{"compound": "Si(111):H with one H per top Si", "system": "etch step (*Si)SiCl3 + Cl(g) → *Si• + SiCl4(g) (Cl• breaking the last Si-Si back bond; once the site has reacted with 2 HCl), 1.15 nm² slab cell", "method": "rev-vdW-DF2//r²SCAN+rVV10", "remark": "not checked against measurements; without the halogen atom's spin-orbit coupling", "energy of adsorption before the reaction step (negative if bound) [eV]": -0.44}
{"compound": "α-cristobalite SiO2(101) with 4.9 single Si-OH groups per nm²", "system": "reaction O-H* + Ta(NMe2)5 → O-Ta(NMe2)4* + HNMe2 (first ligand exchange), in-plane supercell area 1.63 nm²", "method": "rev-vdW-DF2//r²SCAN+rVV10", "remark": "not checked against measurements", "energy of adsorption before reaction, with negative values for bound states [eV]": -0.79, "net reaction energy including product desorption, from separated reactants to separated products [eV]": -1.02, "reaction energy ΔE, separated reactants → separated products, at the most favorable site found [eV]": -1.42, "reaction energy from separated reactants to adsorbed products, before desorption [eV]": -1.64, "E_des (product) [eV]": 0.62}